Calculated properties

| Formula | Symmetry | Case | Functional | Result |
|---|---|---|---|---|
| CoNiCu | Cm | -1% uniaxial strain along [010] | EAM (force field) | E_strain 0.721 meV/atom; uniaxial tensile stress (negative in compression) -2.086 GPa |
| CdZnSeTe | Pmm2 | -2.4% biaxial strain in the (100) plane | PBEsol | E_strain 9.291 meV/atom; average in-plane normal stress (+ tensile, − compressive) -2.155 GPa |
| SnBr4 | P21/c | +1.5% shear strain between [010] and [001] | r²SCAN+D3(BJ) | E_strain 0.122 meV/atom; shear stress σ_s 0.074 GPa |
| PbSb2Te4 | R-3m | +3% biaxial strain in the (0001) plane | LDA | E_strain 12.31 meV/atom; average in-plane normal stress (+ tensile, − compressive) 2.030 GPa |
| monoclinic In2Ge2O7 | - | +3.6% shear strain between [100] and [010] | MACE-MPA-0 (machine-learned potential) | E_strain 2.498 meV/atom; shear stress σ_s 1.636 GPa |
| RuCS | Pmn21 | -2.4% biaxial strain in the (100) plane | PET-MAD-S 1.6 (machine-learned potential) | E_strain 25.21 meV/atom; average in-plane normal stress (+ tensile, − compressive) -15.08 GPa |
| SnGe4SeTe4 | R3m | +0.75% uniaxial strain along [0001] | PBEsol | E_strain 0.185 meV/atom; uniaxial tensile stress (negative in compression) 0.330 GPa |
| wurtzite InSb | P63mc | +3.6% biaxial strain in the (11-20) plane, other dimensions held | PET-OMAD-S+D3(BJ) (machine-learned potential) | E_strain 26.23 meV/atom; average in-plane normal stress (+ tensile, − compressive) 3.273 GPa |